First-principles data

Ru(10-10) bearing 1.1 terrace F per nm², etch step *RuO3 + *F → RuO3F(g) (the Ru is an adatom, and takes F from the terrace), 0.92 nm^2 surface supercell by rev-vdW-DF2//r2SCAN+rVV10 (remark: not checked against measurements; its electronic state is in doubt; r2SCAN+rVV10's magnetism here may be an artefact; the open-shell product is less sure) -> overall barrier (largest rise from any state to a later one, desorption included) 7.24 eV
Nb4N3 (I4/mmm, #139), dissolved Fe, element-rich limits at μ_i = μ_i(pure element) or where a vacancy formation energy reaches zero, other compounds neglected by DFT-r2SCAN (remark: not checked against measurements) -> equilibrium activation energy of diffusion as an interstitial, from its most stable site (Nb-rich) 4.65 eV, equilibrium activation energy of diffusion as an interstitial, from its most stable site (N-rich) 6.28 eV
gallium arsenide, point defect W_i, charge +2, spin 1, about C3v symmetry, nucleus: Ga with 4 As at 2.38 to 2.53 Å and 1 W at 2.69 Å, 2.69 Å from the atom with the most spin, mean of 3 alike by DFT-HSE06 (remark: the isotropic part lacks core polarization) -> principal ⁶⁹Ga hyperfine value (smallest in size) -57.5 MHz, principal ⁶⁹Ga hyperfine value (middle in size) -58.2 MHz, principal ⁶⁹Ga hyperfine value (largest in size) -61.7 MHz
c-indium oxide, Mg_In-Mg_In pair, charge 0, on the In site with 6 O at 2.13 to 2.23 Å, atom: O with 1 O at 1.52 Å, 1 Mg at 2.06 Å and 2 In at 2.38 to 2.39 Å, 2.1 Å from the defect by HSE06 ΔSCF on r2SCAN geometries (remark: such values missed their lab check) -> core-level O 1s binding-energy shift (relative to the perfect crystal) 2.20 eV
amorphous In-Ga-Zn-O (In:Ga:Zn = 5:1:3), In atom (neighbours O at 2.03, 2.12, 2.20, 2.22 and 2.25 Å; nearest metal Zn at 3.14 Å; 2.03 Å from the defect) at an O vacancy with one H 2.4 Å away (charge 0; as H on metal; the missing O was bonded to 2 In, 1 Ga and 1 Zn; the metals nearest to the vacant site are In at 2.0 Å, In at 2.0 Å, In at 2.6 Å, In at 3.3 Å and Ga at 3.5 Å) by HSE06 on r2SCAN geometries (remark: not checked against measurements; a learned potential made the glass; the structure isn't a minimum in HSE06; it may ionize in a larger cell; this method's Ga and In couplings were 30 to 70% too small in two measured radicals; the isotropic part lacks core polarization; this form is never the stable one in HSE06) -> isotropic ¹¹⁵In hyperfine coupling 1007 MHz, principal ¹¹⁵In hyperfine value (smallest in size) 970 MHz, principal ¹¹⁵In hyperfine value (middle in size) 972 MHz, principal ¹¹⁵In hyperfine value (largest in size) 1079 MHz
vacant O site in amorphous In–Hf–Zn oxide (In:Hf:Zn = 3:1:2) by DFT-HSE06 (remark: a learned potential made the glass; not checked against measurements; the RPA puts such levels lower in energy; some of its traps are shallow in r2SCAN, and may ionise in a larger cell; leaves out sites that trap nothing; at some sites another trap is over 1 eV lower) -> standard deviation over sites of the transition level (+2/0) 0.52 eV, standard deviation over sites of the transition level (+2/0, after any downhill hop at each charge) 0.44 eV, standard deviation over sites of the transition level (+2/0, with both charges kept at one site) 0.38 eV
an O vacancy with added NH near the interface of amorphous Al2O3 on amorphous SiO2, 1.2 Å into the amorphous Al2O3 from interface 1 by DFT-HSE06 (remark: one site in one model) -> net spin moment (charge state 0) 0.00 μB
bond-breaking step HCOOH* → HCOO* + hydrogen adatom on iridium (211) with a preadsorbed CH2CHCH2 density of 1.8 nm⁻², cell cross-section 1.09 nm^2 by optB88-vdW//rev-vdW-DF2 (remark: the same calculation in rev-vdW-DF2 missed its lab check on clean surfaces' barriers; the barrier may be too low, as DFT didn't follow the whole path) -> activation barrier from the adsorbed reactant 0.25 eV, reverse activation barrier from the separately adsorbed products 1.41 eV, energy of the transition state less that on the clean surface, both relative to the gas 0.03 eV